According to GGA-PBEsol, PbCdTe2 (R-3m, #166) ((0001) in-plane biaxial strain of +1.5%, no out-of-plane cell relaxation) has a strain energy of 4.054 meV/atom and a mean biaxial stress (tension positive) of 1.544 GPa.
According to optB88-vdW, ordered In0.5Ga0.5AlSe3 (R3, #146) (under biaxial strain of +1.2% in the (0001) plane) has a strain energy of 2.617 meV/atom and a mean biaxial stress (tension positive) of 1.557 GPa.
At the MACE-MPA-0 (machine-learned potential) level, ordered Ga0.5Al0.5P (P-4m2, #115) ((001) in-plane biaxial strain of +1.5%, no out-of-plane cell relaxation) shows a strain energy of 5.548 meV/atom and a mean biaxial stress (tension positive) of 2.775 GPa.
According to RPBE, NaCuSe (P4/nmm, #129) (+2.4% strain along the [110] axis, no transverse cell relaxation) has a strain energy of 1.985 meV/atom and a stress along the uniaxial loading direction (positive for tension) of 1.202 GPa.
According to r²SCAN, a 2D sheet of BN (+2% equibiaxial in-plane strain) has a strain energy of 23.32 meV/atom and a mean in-plane 2D stress (positive = tensile) of 6.719 N/m.
According to non-SCC DFTB (tight binding), alpha-cristobalite SiO2 (P41212) (-1.5% uniaxial strain along [001]) has a strain energy of 0.350 meV/atom and a stress along the uniaxial loading direction (positive for tension) of -0.551 GPa.
At the GGA-PBE level, Sc4InAlN6 (C2/m) (+2% uniaxial strain along [001], other dimensions held) shows a strain energy of 5.472 meV/atom and a stress along the uniaxial loading direction (positive for tension) of 7.635 GPa.
At the SevenNet-0+D3(BJ) (machine-learned potential) level, ZrSi2O6 (C222) (+1.2% biaxial strain in the (001) plane) shows a strain energy of 1.421 meV/atom and a mean biaxial stress (tension positive) of 1.088 GPa.
At the PET-MAD-S 1.6+D3(BJ) (machine-learned potential) level, InGaAlN3 (P3m1) (-0.75% biaxial strain in the (0001) plane) shows a strain energy of 1.591 meV/atom and a mean biaxial stress (tension positive) of -2.843 GPa.
At the GFN1-xTB (tight binding) level, Bi5AsSe3Te3 (P3m1, #156) (under biaxial strain of +3% in the (0001) plane) shows a strain energy of 9.482 meV/atom and a mean biaxial stress (tension positive) of 1.834 GPa.
At the RPBE level, NbPO5 (P4/nmm) (-3% biaxial strain in the (001) plane) shows a strain energy of 17.89 meV/atom and a mean biaxial stress (tension positive) of -6.881 GPa.
At the vdW-DF-C09 level, SnMoS4 (P-6m2, #187) ((0001) in-plane biaxial strain of +2.4%, no out-of-plane cell relaxation) shows a strain energy of 15.90 meV/atom and a mean biaxial stress (tension positive) of 5.209 GPa.
At the PET-OMat-S (machine-learned potential) level, Ga2TeS (R-3m) (+0.5% biaxial strain in the (10-10) plane) shows a strain energy of 0.015 meV/atom and a mean biaxial stress (tension positive) of 0.034 GPa.
According to vdW-DF-cx, chalcopyrite MgSiN2 (uniaxial [001] strain of -1.6%) (remark: doubtful: it includes the strain energy of another functional's geometry) has a strain energy of -0.524 meV/atom.
According to PET-OMat-S (machine-learned potential), ordered TiNiGe0.5Si1.5 (Pm, #6) (under biaxial strain of +2% in the (001) plane) has a strain energy of 5.939 meV/atom and a mean biaxial stress (tension positive) of 3.222 GPa.
According to PET-OMat-S+D3(BJ) (machine-learned potential), BaCaZr2O6 (Imm2) (+1.5% shear strain between [001] and [010]) has a strain energy of 0.807 meV/atom and a σ_shear of 1.225 GPa.
According to r2SCAN+rVV10, NbOI2 (C2) (-1% uniaxial strain along [001]) has a strain energy of 0.776 meV/atom and a stress along the uniaxial loading direction (positive for tension) of -0.951 GPa.
According to GGA-PBEsol, ordered Hf0.25Zr0.75O2 (Pmm2, #25) (under biaxial strain of -1% in the (100) plane) has a strain energy of 2.418 meV/atom and a mean biaxial stress (tension positive) of -3.205 GPa.
At the MEAM (force field) level, MnFe2Ni9 (P-3m1) (+3% uniaxial strain along [11-20]) shows a strain energy of 6.237 meV/atom and a stress along the uniaxial loading direction (positive for tension) of 5.664 GPa.
According to Stillinger-Weber (force field), 8H-ZnS (under biaxial strain of -0.8% in the (0001) plane) has a strain energy of 0.867 meV/atom and a mean biaxial stress (tension positive) of -0.934 GPa.
At the PBE+D2 level, B1 AlN (under biaxial strain of +0.8% in the (111) plane) shows a strain energy of 2.226 meV/atom and a mean biaxial stress (tension positive) of 5.433 GPa.
According to PET-OMat-S (machine-learned potential), RhAl3 (Pm-3m) (+1% uniaxial strain along [111]) has a strain energy of 0.589 meV/atom and a stress along the uniaxial loading direction (positive for tension) of 1.260 GPa.
At the GGA-PBEsol level, ordered SrHf0.5Ti0.5O3 (Pmm2, #25) (under biaxial strain of +2.4% in the (001) plane) shows a strain energy of 15.51 meV/atom and a mean biaxial stress (tension positive) of 8.036 GPa.
At the MACE-MPA-0+D3(BJ) (machine-learned potential) level, 1T-SnSe2 (P-3m1, #164) (-2.25% strain along the [0001] axis, no transverse cell relaxation) shows a strain energy of 0.953 meV/atom and a stress along the uniaxial loading direction (positive for tension) of -0.528 GPa.